formula; case; theory; remark; Arrhenius activation energy of molecular desorption at 400 °C [eV]; log10(A_des / s⁻¹) for molecular desorption at 400 °C; log10 of the molecular desorption rate constant in s⁻¹ at 250 °C; log10 of the molecular desorption rate constant in s⁻¹ at 400 °C; log10 of the molecular desorption rate constant in s⁻¹ at 550 °C
bare C54-TiSi2(001); "MoCl5 adsorbed on a full inhibitor layer of acetylacetone (enol) (bound by Hacac → C5H7O2* + H*; 2.6 per nm²), less one molecule per cell,, 1.57 nm² cell"; transition-state theory on r²SCAN+rVV10; "not checked against measurements; the slab has a lower form; with estimated vibrations"; 5.62; 19.4; -34.8; -22.7; -15.1